Within r²SCAN, LiSH (#9) is found to have a total magnetic moment per atom of 0.00 μB/atom.

ZrTiS6 (Pm) was studied in r2SCAN+rVV10, where its total magnetic moment per atom equals 0.00 μB/atom.

TlPdPS4 (I4/mcm) was studied in r2SCAN+rVV10, where its total magnetic moment per atom equals 0.00 μB/atom.

Within r2SCAN+rVV10, Li₂AgBiSe₃ (#160) is found to have a total magnetic moment per atom of 0.00 μB/atom.

Within r2SCAN+D4, LiBiOS (#129) is found to have a total magnetic moment per atom of 0.00 μB/atom.

InOI (#29) was studied in vdW-DF3-opt2, where its total magnetic moment per atom equals 0.00 μB/atom.

Within r²SCAN, MoAl₃ (#71) is found to have a total magnetic moment per atom of 0.00 μB/atom.

Within HSE06+D3, wurtzite GaSb is found to have a total magnetic moment per atom of 0.00 μB/atom.

Lu₂Pt (#62) was studied in r²SCAN, where its total magnetic moment per atom equals 0.00 μB/atom.

BN (Imm2) was studied in r2SCAN+D4, where its total magnetic moment per atom equals 0.00 μB/atom.

Zn3SbBr3 (Pmm2) was studied in r2SCAN+rVV10, where its total magnetic moment per atom equals 0.00 μB/atom.

Within r²SCAN, RbNaPdO₂ (#11) is found to have a total magnetic moment per atom of 0.00 μB/atom.